Computed values

| Formula | Space group | Case | Theory | Remark | Result |
|---|---|---|---|---|---|
| La-Fe-Ga compound LaFe2Ga9 | P6/mmm, hexagonal | neutral Ga vacancy defect (VGa) (10-fold site), 24-atom cell, from the pure elements | r2SCAN | - | ΔE_f 1.51 eV |
| titanium tungsten nickel silicide (TiWNi2Si2) | P21/m, monoclinic | Cu-on-Ni substitution (CuNi) (site 2 of 2), 1 in 8 | PBEsol | - | DOS within ~0.4 eV of E_F 0.593 states/eV per atom |
| Hf-Zr-Nb compound HfZr3Nb | P-1, triclinic | - | SevenNet-l3i5 (machine-learned potential) | - | heat of formation 0.08 eV/atom |
| Zn3BeSeTe3 | Cm, monoclinic | (010) slab, 10.3 Å film | PBEsol+D3(BJ) | doubtful: it includes the strain energy of another functional's geometry | surface formation energy 0.63 J/m2 |
| Yb-Zn-Sn compound YbZnSn | - | (11-20)-oriented film, about 9 Å thick, with Pb for the outermost Sn | HSE06 | - | DOS within ~0.2 eV of E_F 0.238 states/eV per atom |
| Nb-W-Mo compound Nb3W2Mo2 | Fmmm, orthorhombic | - | PBEsol+DMFT | - | largest lasting magnetic moment of any d shell in the paramagnetic regime 0.116 μ_B; largest instantaneous d-shell magnetic moment 1.744 μ_B; QP mass enhancement 1.073 |
| tantalum palladium sulfide (Ta2PdS6) | C2/m, monoclinic | Fe-on-Pd substitution (FePd), 1 in 5 | BEEF-vdW | - | DOS within ~0.4 eV of E_F 0.171 states/eV per atom; spin polarisation in the vicinity of the Fermi level -30.25 %; net μ_spin per cell 2.082 μ_B; maximum local spin moment 2.115 μ_B |
| InAgSbS4 | Imma, orthorhombic | - | r²SCAN+D3(BJ) | - | atomic volume 22.8 Å^3/atom |
| AlKSiO4 | I-4, tetragonal | - | mBEEF | - | computed largest gap near E_F 5.378 eV; computed energy of the lowest unoccupied state relative to the highest occupied state 5.378 eV |
| Y3RhSi3 | P-1 | neutral Si vacancy (next to 3 Rh, 1 Si and 5 Y), 28-atom cell, from the pure elements | BEEF-vdW | doubtful: it includes the strain energy of another functional's geometry | ΔE_f 2.50 eV |
| barium titanium sulfide (BaTiS4) | C2/c, monoclinic | - | PBEsol | doubtful | reciprocal of the direction-averaged inverse hole effective mass 1.059 m_e |
| Ta-Nb-Mo compound TaNb6Mo2 | C2/m, monoclinic | - | PBEsol | - | atomic volume 17.0 Å^3/atom |
| Sc-Zn-In compound ScZnIn | P63mc, hexagonal | (11-20) slab, 8.9 Å film | HSE06 | doubtful: it includes the strain energy of another functional's geometry | surface formation energy 1.32 J/m2 |
| ruthenium monohydride | Fm-3m, cubic | (110) slab, 11.2 Å film | r2SCAN | - | WF 4.30 eV |
| Ru-Pt compound Ru5Pt4 | I4/mmm, tetragonal | - | HSE06 | - | DOS within ~0.4 eV of E_F 0.649 states/eV per atom |
| hafnium nitride | P63/mmc, hexagonal | (10-10) slab, 10.8 Å film | HSE06 | - | DOS within ~0.2 eV of E_F 0.304 states/eV per atom |
| B19 PdTi | Pmma, orthorhombic | - | HSE06 | - | DOS within ~0.2 eV of E_F 0.780 states/eV per atom; mean carrier speed at the Fermi energy 4.196 10⁵ m/s |
| Pt10Mn2AsP | I4/mmm, tetragonal | - | SevenNet-l3i5 (machine-learned potential) | - | isotropic shear modulus μ (Hill approximation) 36.42 GPa; Young's modulus (Voigt–Reuss–Hill average) 102.3 GPa; maximum zone-centre vibrational frequency of the computational cell 227.9 cm⁻¹; E_mix (ref. MnPt5P and MnPt5As, both P4/mmm) 12.05 meV/atom; Poisson's ratio (Voigt–Reuss–Hill average) 0.404; longitudinal sound speed in the polycrystalline material 3.723 km/s |
| SrTaNO2 | I4cm | C substituting for N, 1 in 8 | r2SCAN | - | net μ_spin per cell 1 μ_B; maximum local spin moment 0.422 μ_B |
| BaCo2N2 | I4/mcm | - | PBEsol | - | DOS within ~0.2 eV of E_F 0.201 states/eV per atom |
| La3CoGa3Ge2 | P-62m | (10-10) surface, 18.6 Å film | r2SCAN | - | WF 2.63 eV |
| Pb2SSe | Fmmm, orthorhombic | - | r2SCAN | - | a 8.589 Å; b-axis length 12.16 Å; c lattice constant 17.20 Å; mass per unit volume 7.773 g/cc; ⟨d_NN⟩ 3.010 Å; closest atom–atom distance 2.987 Å |
| W-Mo compound W8Mo | I4/mmm, tetragonal | (110) slab, 6.7 Å film | r2SCAN | - | surface formation energy 3.62 J/m2 |
| Ti6N2O | P-31m | (10-10) surface, 8.9 Å film | r²SCAN+D3(BJ)-ATM | - | surface formation energy 3.11 J/m2 |